amorphous oxide with a metal composition of In:Ga:Zn = 2:1:1, Zn atom (neighbours O at 1.90, 1.92, 2.04 and 2.20 Å; nearest metal Zn at 2.90 Å; 3.39 Å from the defect) at an O vacancy (charge +2; the missing O was bonded to 1 In, 2 Ga and 1 Zn; nearest metals Ga at 2.1 Å, Ga at 2.3 Å, In at 2.7 Å, Ga at 3.0 Å and Zn at 3.0 Å)
functional: LAK on r2SCAN geometries
remark: such values missed their lab check; a learned potential made the glass; includes a lasting rearrangement of the glass
quadrupole coupling C_Q of ⁶⁷Zn: -36.5 MHz
field-gradient asymmetry η: 0.34

an O vacancy with added 2 H near the interface of Al-doped HfO2/SiO2 on Si(001), 0.5 Å into the amorphous SiO2 from interface 2, the first interface of SiO2 with HfO2
functional: HSE06
remark: one site in one model; not checked against measurements
binding energy (positive if bound) relative to 2 separate atoms of interstitial H 2.4 Å into the amorphous SiO2 (Fermi level at the VBM of Si): -0.18 eV

germanium-I, substitutional rhenium (ReGe), lowest formation energy configuration for each q
functional: DD-r2SCAN
relaxation volume (charge 0): 0.5 Å³
slope of the formation energy with tensile biaxial strain in the (001) plane (charge 0, minimum over orientations): -9 meV/%
slope of the formation energy with tensile biaxial strain in the (001) plane (charge 0, maximum over orientations): 8 meV/%
slope of the formation energy with tensile strain under uniaxial stress along [110] (charge 0, minimum over orientations): -4 meV/%
slope of the formation energy with tensile strain under uniaxial stress along [110] (charge 0, maximum over orientations): 4 meV/%

an O vacancy near the interface of Al2O3 on As-terminated In0.5Ga0.5As(001), 2.8 Å into the amorphous Al2O3 from interface 1, the upper As-terminated (001) face of In0.5Ga0.5As against Al2O3
functional: TASK
remark: one site in one model; shallow levels aren't counted
stable charge across the gap of In0.5Ga0.5As: 0.00 e

zinc-blende SiGe (space group F-43m), Ni on Si's site, an ordered alloy, charge -1, spin 1/2, about Cs symmetry
functional: HSE06
remark: not the lowest state that a search found; not HSE06's ground state
net spin on all the Ge atoms: 0.04 electrons
net spin on all the Ni atoms: 0.89 electrons
net spin on all the Si atoms: 0.07 electrons

monoclinic (P21/c) ZrO2 with Sc on 12.5% of the cation sites and compensating vacancies on 3.12% of the O sites, clamped to the polar phase's (001) plane at +2% biaxial strain, in its own lowest orientation, one quasi-random Zr28Sc4O62 cell
functional: r2SCAN+rVV10
mean Born effective charge of Sc: 3.91 e
mean Born effective charge of Zr: 5.23 e
mean Born effective charge of O: -2.61 e

one Br atom on free-standing monolayer h-BN with a six-atom hole (one ring) whose 6 rim atoms each carry one H, where it lands
functional: RPBE-D3(0) on r2SCAN+rVV10 geometries
net spin moment: 1 μB

aqueous reaction H3PO4 + Sc(OH)2(OScF2(H2O))(H2O) → ScF2(OP(O)(OH)2)(H2O) + Sc(OH)3(H2O), purely implicit solvation in pure water, undissociated molecules at 1 M
functional: r2SCAN-D4/SMD//B3LYP-D4
remark: checked against only a few measurements
Gibbs energy of reaction at 25 °C: -7.9 kJ/mol